DFT results

compound  symmetry  functional  plasma energy ħω_p [eV]  root mean square (RMS) electron velocity on the Fermi surface [×10⁵ m/s]  bulk resistivity × electron mean free path [×10⁻¹⁶ Ω m²]  lowest free-carrier plasma energy [eV]  max. plasma freq. [eV]  ρ × λ (best axis) [×10⁻¹⁶ Ω m²]
La2Pd2Cu15  R-3m, #166  r²SCAN  3.55  4.74  19.7  3.14  4.25  14.6